Ni2Si [Pnma], dissolved Ge, rich limits set by the pure elements or spontaneous vacancies, ignoring other compounds / PBEsol on r²SCAN geometries (remark: the same calculation in r2SCAN missed its lab check) / activation energy for Ni-vacancy-mediated diffusion at equilibrium under Ni-rich conditions, referenced to the most stable site 5.54 eV / activation energy for Ni-vacancy-mediated diffusion at equilibrium under Si-rich conditions, referenced to the most stable site 1.80 eV